Simulation summary

We ran MACE-MPA-0 (machine-learned potential) on Zr3Ta4C7 (R3m) and found that its shear modulus (Hill average) is 209.2 GPa, its Young's modulus (Hill average) is 518.0 GPa, its elastic constant C11 is 595.4 GPa, its elastic constant C12 is 182.2 GPa, its elastic constant C13 is 206.3 GPa and its elastic constant C33 is 585.0 GPa. When MgCuGaTe3 (Cm) (at the lattice parameters of MgCuInTe3) is calculated with DFT (PBEsol), the shear modulus (Hill average) is 18.60 GPa, the Young's modulus (Hill average) is 47.37 GPa, the Poisson's ratio (Hill average) is 0.274, the longitudinal speed of sound in a polycrystal is 3.507 km/s and the transverse speed of sound in a polycrystal is 1.958 km/s. When Co2B3 (P63/mmc) is calculated with PET-OMat-S (machine-learned potential), the shear modulus (Hill average) is 131.9 GPa, the Young's modulus (Hill average) is 338.7 GPa, the elastic constant C11 is 353.5 GPa, the elastic constant C12 is 200.2 GPa, the elastic constant C13 is 186.0 GPa and the elastic constant C33 is 521.6 GPa. We ran EAM (force field) on MoNi3Ag4 (R3m) and found that its shear modulus (Hill average) is 38.20 GPa, its Young's modulus (Hill average) is 103.7 GPa, its elastic constant C11 is 182.5 GPa, its elastic constant C12 is 94.15 GPa, its elastic constant C13 is 83.13 GPa and its elastic constant C33 is 210.1 GPa.